Computed values

Task: estimate the r²SCAN result for MgZnO2 (Pmc21) with Sn on 6.25% of the Zn sites (1.3×10²¹ cm⁻³) (ordered alloy, periodic array of neutral dopants, at the undoped r2SCAN lattice, no spin-orbit coupling) (remark: not checked against measurements).
Answer: calculated band center of the Sn s-derived in-gap state above the valence band edge 1.64 eV, calculated onset of the Sn s impurity band in the band gap, measured from the valence band top 1.59 eV, calculated maximum energy of the Sn s-like band in the gap above the valence band edge 1.69 eV, occupancy of the Sn s gap level 100 % and share on Sn of the Sn s level in the gap 27 %